Computed values

[r2SCAN meta-GGA] ErHSe [P-6m2]: cell volume per atom = 16.0 Å³/atom